First-principles data

TASK on r2SCAN geometries predicts that heavily P-doped Si₃Ge (P-4m2, doping level 1.5×10²¹ cm⁻³, 12.5% of Ge replaced) (ordered alloy, periodic array of neutral dopants, at the undoped r2SCAN lattice, no spin-orbit coupling) (remark: the same calculation in HSE06 missed its lab check) has a conductivity effective mass along c (pristine host, rigid-band model, same electron density) of 0.487 m_0 and a rigid-band optical mass m*_opt perpendicular to c of the undoped crystal at matched electron density of 0.438 m_0.

r2SCAN + T-matrix and Boltzmann transport predicts that an yttrium atom occupying a carbon lattice site (YC) in 4H-SiC (4H polytype, quasi-cubic (k) C site, charge +2, 1 unpaired electron, Y relaxed off the site, no free-carrier scattering, 1e20 defects/cm³, averaged over directions) (remark: this method missed its lab check on dopants that give free carriers; the defect's scattering is probably a little low; leaves out scattering by the defect's spin or reorientation) has a lattice thermal conductivity (LTC) at T = 200 K of 173 W/m-K, a lattice thermal conductivity (LTC) at T = 400 K of 87.4 W/m-K and a lattice thermal conductivity (LTC) at T = 600 K of 64.8 W/m-K.

r2SCAN meta-GGA gives a freestanding NW (wire axis ∥ [111], D = 0.92 nm) of Ir [Fm-3m] (31 atoms per repeat) (remark: a lower magnetic state may have been missed; magnetic here, unlike the bulk, perhaps spuriously; functionals differ widely on its moments) a largest local magnetic moment on any atom of 0.67 Bohr magnetons, a minimum local magnetic moment (negative if antiparallel to the largest) of -0.19 Bohr magnetons and a sum of local magnetic moments per 31-atom cell of 8.03 Bohr magnetons.

rev-vdW-DF2 predicts that splitting of chemisorbed NH₂ into adsorbed NH and a hydrogen adatom on Si-terminated NbSi₂(10-12) (remark: this method missed its lab check; the surface itself rearranges) has an ETS − EIS, with the adsorbed reactant as initial state of 1.29 eV.

r2SCAN meta-GGA gives dissolved Mo in TaC [Fm-3m] (rich limits set by the pure elements or spontaneous vacancies, ignoring other compounds) (remark: not checked against measurements) an activation energy for interstitial diffusion at equilibrium under Ta-rich conditions, referenced to the most stable site of 10.57 eV and an activation energy for interstitial diffusion at equilibrium under C-rich conditions, referenced to the most stable site of 11.20 eV.

rev-vdW-DF2 predicts that cyclo-C(CH₃)CH₂CH₂CHCHCH adsorbed on Mo(110) (remark: this method missed its lab check on binding energies) has a free energy of adsorption with harmonic vibrational contributions at 200 °C and 10 Pa of -1.26 eV, a free energy of adsorption with harmonic vibrational contributions at 300 °C and 10 Pa of -0.96 eV and a free energy of adsorption with harmonic vibrational contributions at 400 °C and 10 Pa of -0.66 eV.

DFT (PBEsol) predicts that zinc blende Ga0.75Sc0.25N with La on 4.17% of the cation sites (stress-free, one quasi-random Ga34Sc12La2N48 cell) (remark: not checked against measurements) has an energy relative to the wurtzite phase of 59.1 meV per formula unit.

r2SCAN meta-GGA predicts that iron at an interstitial site (Feᵢ) in zinc-blende GaAs [F-43m] (charge +1, 3 unpaired electrons) has a Fe-Ga bond length (3 nearest Ga atoms) of 2.56 Å, a Fe–Ga stretching force constant for the 3 nearest Ga neighbors of 2.7 eV/Å², an interatomic distance r(Fe–Ga) to the 4th closest Ga atom of 2.60 Å, a bond-stretching force constant k between Fe and its 4th closest Ga atom of 2.9 eV/Å², a Fe-As bond length (3 nearest As atoms) of 2.78 Å and a Fe–As stretching force constant for the 3 nearest As neighbors of 0.7 eV/Å².

r2SCAN+rVV10 gives the etch step (*Si)GeCl3 → *SiCl + GeCl2(g) (GeCl2 leaving; once the site has reacted with 2 Cl2; Ge in place of the reacting Si atom) on Si(100)-(2×1), with one Cl on each dimer atom (1.18 nm² cell) (remark: not checked against measurements; includes the strain of a crowded layer) a surface reaction energy before product desorption of -0.70 eV.

r2SCAN meta-GGA predicts that an O atom (neighbours Zn at 1.91 Å (which has 4 O), Zn at 1.97 Å (4 O), Ga at 2.00 Å (5 O), Zn at 2.35 Å (5 O); 2.4 Å from the defect) at interstitial H (charge 0; as H on metal; nearest metals Ga at 1.8 Å, Ga at 2.5 Å, Zn at 2.7 Å, Zn at 3.1 Å and Zn at 3.3 Å) in amorphous In-Ga-Zn-O (In:Ga:Zn = 1:3:6) (remark: a learned potential made the glass; this form is never the stable one in HSE06) has a ¹⁷O Fermi contact term of -16.1 MHz, a ¹⁷O hyperfine principal value (smallest in magnitude) of 7.8 MHz, a ¹⁷O hyperfine principal value (intermediate in magnitude) of 8.0 MHz and a principal ¹⁷O HFCC (largest in magnitude) of -64.0 MHz.

HSE06 on r2SCAN geometries gives bismuth interstitial in amorphous SiO₂ (charge 0, mean over cells' lowest sites) (remark: not checked against measurements; a learned potential made the glass) a solution energy referenced to the isolated Bi atom of 0.32 eV.

a collision-limit estimate on PBE0-D3(BJ) predicts that the gas-phase reaction SiFCl3 → SiFCl2 + Cl (remark: not checked against measurements) has a log10 of the upper limit to the high-pressure-limit rate constant (s⁻¹) at 200 °C of -32.6, a log10 of the upper limit to the high-pressure-limit rate constant (s⁻¹) at 300 °C of -23.9 and a log10 of the upper limit to the high-pressure-limit rate constant (s⁻¹) at 400 °C of -17.7.

DFT (PBEsol) predicts that a ruthenium atom occupying a zirconium lattice site (RuZr) in rock-salt ZrN [Fm-3m] (remark: not checked against measurements) has a principal value of the isotropic elastic dipole tensor, P (positive = expansive) of -6.8 eV.

r2SCAN with semicore states gives the 24 Ga atoms in low-density amorphous structure of InGaZnO₄ at 4.75 grams per cubic centimetre (defect-free, quenched sample 3) (remark: such values missed their lab check; a learned potential made the glass) a mean absolute ⁷¹Ga quadrupolar coupling constant C_Q over all sites of 17.7 MHz and a mean abs(C_Q) of ⁷¹Ga (23 sites, Ga–O CN = 4) of 17.8 MHz.

DFT (PBEsol) predicts that monoclinic (P21/c) ZrO2 with La on 6.25% of the cation sites and compensating vacancies on 1.56% of the O sites (clamped to the polar phase's (001) plane at +3% biaxial strain, in its own lowest orientation, one quasi-random Zr30La2O63 cell) (remark: not checked against measurements) has a mean static dielectric constant at fixed strain of 21.9, a clamped out-of-plane static permittivity, with the long and twofold axes both in the film plane of 24.2, a tr(ε∞)/3 of 5.23, a smallest principal component of the clamped static dielectric tensor of 18.8, an intermediate principal low-frequency dielectric constant at constant strain, ionic plus electronic of 22.8 and a maximum principal value of the clamped static dielectric tensor (constant strain) of 24.2.

ωB97M-V//ωB97X-D3(BJ) gives the gas-phase dissociation Ta(NtBu)(NMe2)2⁺ → Ta(NMe2)2⁺ + NtBu (remark: not checked against measurements; a ground state's spin is unsure; spin-contaminated) a dissociation energy D_0 of 5.65 eV.